Calculated properties

Formula & System & Method & Remark & Ratio of doped to pristine band group velocity at the Fermi level, with supercell folding corrected for & Unfolded spectral weight at the Fermi wave vector k$_F$ [%] & Relative Br weight in the band's Fermi-surface states [%] & Fraction of the band on the replaced host atom prior to doping, at the Fermi surface [%] \\
\hline
Br-substituted ZnO (P63mc, O-site dopant fraction 1.39%, dopant density 5.9×10²⁰ cm⁻³) & periodic neutral impurities, r2SCAN lattice of the undoped host, spin-orbit coupling neglected & DFT-r2SCAN & not checked against measurements & 1 & 98 & 0.6 & 0.8 \\